DFT results

1. Ag2NpI8 (C2/m): r²SCAN+rVV10 magnitude of the spin contribution to the neptunium magnetic moment in the presence of SOC 3.02 μB
2. HfFeIrSn (F-43m): DFT-r2SCAN interband ε2 at 3 eV 19, interband ε2 at 5 eV 12